DFT results

At the HSE06 ΔSCF on r2SCAN+rVV10 geometries level, a Zn atom (bonded to 2 C, and to O and Zn of the surface) of intact adsorbed ZnMe2 on bare amorphous InGaZnO4 (coverage 0.86 per nm²) (remark: not checked against measurements; one small patch, and a learned potential made the glass; at best metastable, as a reacted form is lower) shows a core-level Zn 2p3/2 binding-energy shift (relative to Zn bonded to 2 C in gaseous ZnMe2) of -0.56 eV.
At the PBEsol ΔSCF on r2SCAN+rVV10 geometries level, a surface Zn atom (bonded to 3 O, and to N of the adsorbate; 0.7 Å below the adsorbate-free surface's top heavy atom) beside the adsorbed product of the step O-H* + Zr(NMe2)4 → O-Zr(NMe2)3* + HNMe2 on hydroxylated wurtzite ZnO(0001), with 5.6 bridging OH per nm² (coverage 0.92 per nm²) (remark: its lab check passed, but had no case like this; the slab has an unscreened polarization field; the slab's own field lowers the top's lines by roughly 0.2 eV against the substrate's; the product may have lower forms) shows an E$_B$(Zn 2p3/2) − E$_B$(substrate Zn 2p3/2) of -0.10 eV.